According to r²SCAN+D3(BJ), C6Br4O6Ru2 [C2/m] has a minimum first-shell coordination distance d_min of Ru of 1.879 Å and a distance from ruthenium to the furthest atom in its first coordination sphere of 1.904 Å.